Calculated properties

[ωB97M-V/SMD//B3LYP-D4 with no outer waters] [MoO2(C3H3O4)2(H2O)](aq), distorted octahedral, singlet, ligand bound by 3 carboxyl O, protonated at carboxyl O ×2; ligand, in any protonation state: malonate: intrinsic atomic orbital charge on Mo = 1.87 e, mean intrinsic atomic orbital charge per malonate ligand = -0.44 e, intrinsic atomic orbital charge on the water ligand = 0.09 e, mean intrinsic atomic orbital charge per oxo ligand = -0.54 e, intrinsic atomic orbital charge on the most positive H = 0.444 e
[rev-vdW-DF2] CH3C(O)2CHC(CH)O/Mo(110) (remark: this method missed its lab check): formation energy (against CH4(g), H2O(g) and H2(g)) = 2.36 eV